{"formula": "BaSrMgAs2", "sg": "Cmc21", "case": "(100) surface, 4.5 Å film", "xc": "DFT-r2SCAN", "surface energy [J/m²]": 0.70}
{"formula": "HfTaSi", "sg": "P4/nmm, No. 129", "case": "(100) surface, thickness t = 7.6 Å", "xc": "DFT-r2SCAN", "surface energy [J/m²]": 2.63}
{"formula": "Mg5Bi", "sg": "R32, No. 155", "case": "(10-10) surface, thickness t = 9.6 Å", "xc": "MACE-MPA-0 (machine-learned potential)", "surface energy [J/m²]": 0.51}
{"formula": "antifluorite dilithium sulfide", "case": "(110) surface, thickness t = 16.1 Å", "xc": "PBEsol+D3(BJ)", "surface energy [J/m²]": 0.91}
{"formula": "ZnSb2", "sg": "P21/c", "case": "(100) surface, 9.8 Å film", "xc": "MS-PBEl", "remark": "doubtful: it includes the strain energy of another functional's geometry", "surface energy [J/m²]": 0.23}
{"formula": "Ca6Pd2Ge", "sg": "P-62m", "case": "(10-10) surface, 20.1 Å film", "xc": "optB88-vdW", "remark": "doubtful: it includes the strain energy of another functional's geometry", "surface energy [J/m²]": 0.64}
{"formula": "LuIrSn", "sg": "P-62m, No. 189", "case": "(10-10) surface, thickness t = 6.4 Å", "xc": "r2SCAN+SOC", "remark": "doubtful: it includes the strain energy of another functional's geometry", "surface energy [J/m²]": 1.59}
{"formula": "Nb2WMo4", "sg": "Fmm2", "case": "(100) surface, 4.7 Å film", "xc": "DFT-HSE06", "remark": "doubtful: it includes the strain energy of another functional's geometry", "surface energy [J/m²]": 3.38}